DFT results

Within DFT (PBEsol), a neutral copper-on-tellurium antisite in cubic Cu<sub>3</sub>Te<sub>4</sub>Zn (space group P-43m) (32 atoms per supercell, pure elements as reference) is found to have a formation enthalpy of 2.2 eV.

Within hybrid DFT (HSE06), a neutral palladium-on-lanthanum antisite (12-fold site) in tetragonal Ge<sub>2</sub>La<sub>2</sub>Pd<sub>5</sub> (space group P4/mmm) (36 atoms per supercell, pure elements as reference) (remark: doubtful: it includes the strain energy of another functional's geometry) is found to have a formation enthalpy of 3.1 eV.

Within SevenNet-l3i5+D3(BJ) (machine-learned potential), a neutral aluminum vacancy (site 1 of 6) in monoclinic Al<sub>6</sub>GaN<sub>8</sub>Sc (space group Pm) (32 atoms per supercell, pure elements as reference) (remark: doubtful: the cell, or its vacuum, may be too small for this result) is found to have a formation enthalpy of 8.5 eV.

Neutral interstitial carbon in rhombohedral C<sub>7</sub>Hf<sub>6</sub>Nb (space group R-3m) (42 atoms per supercell, pure elements as reference) was studied in DFT (r2SCAN), where its formation enthalpy equals 4.0 eV.

Within hybrid DFT (HSE06), a neutral Sr vacancy in Sr2MnS2F2 (space group P-4m2) (28-atom cell, from the pure elements) (remark: doubtful: it includes the strain energy of another functional's geometry) is found to have a formation enthalpy of 8.7 eV.

A neutral Ca-on-Pt antisite (next to 2 Ca and 5 La) in CaLa3Pt2 (space group Pmc21) (24-atom cell, from the pure elements) was studied in MACE-MPA-0 (machine-learned potential), where its formation enthalpy equals 4.1 eV.

A neutral Sn vacancy in SrMnSn (space group P4/nmm) (24-atom cell, from the pure elements) was studied in SevenNet-l3i5 (machine-learned potential), where its formation enthalpy equals 2.4 eV.

Within MACE-MPA-0 (machine-learned potential), a neutral C interstitial in Hf4Nb2C3N3 (space group P2/m) (24-atom cell, from the pure elements) is found to have a formation enthalpy of 5.0 eV.

A neutral In-on-Sc antisite (site 3 of 3) in Sc3InN4 (space group Cmmm) (32-atom cell, from the pure elements) was studied in DFT (r2SCAN), where its formation enthalpy equals 4.6 eV.

Within PET-MAD-S 1.6 (machine-learned potential), a neutral monovacancy in rhombohedral Po (32 atoms per supercell, pure elements as reference) (remark: doubtful) is found to have a formation enthalpy of 0.3 eV.

Within hybrid DFT (HSE06), a neutral S vacancy in GdSF (space group P4/nmm) (24-atom cell, from the pure elements) (remark: doubtful: it includes the strain energy of another functional's geometry) is found to have a formation enthalpy of 4.5 eV.

A neutral interstitial oxygen atom in monoclinic S<sub>4</sub>SnZr (space group C2/m) (36 atoms per supercell, pure elements as reference) was studied in rVV10, where its formation enthalpy equals -1.1 eV.

A neutral bromine vacancy (site 2 of 2) in orthorhombic AuBr<sub>3</sub>Rb<sub>4</sub> (space group Cmmm) (32 atoms per supercell, pure elements as reference) was studied in AM05 (remark: doubtful: it includes the strain energy of another functional's geometry), where its formation enthalpy equals 4.5 eV.

Within DFT (r2SCAN), a neutral carbon vacancy (site 1 of 4) in monoclinic C<sub>6</sub>CrNb<sub>4</sub>Zr (space group P2/m) (24 atoms per supercell, pure elements as reference) (remark: not the ground state; doubtful) is found to have a formation enthalpy of 0.7 eV.

A neutral cobalt vacancy in cubic AlBe<sub>4</sub>Co (space group F-43m) (48 atoms per supercell, pure elements as reference) was studied in PET-OMat-S (machine-learned potential), where its formation enthalpy equals 3.6 eV.

A neutral P interstitial in HfZr3P4 (space group P3m1) (32-atom cell, from the pure elements) was studied in AM05 (remark: doubtful: it includes the strain energy of another functional's geometry), where its formation enthalpy equals 2.3 eV.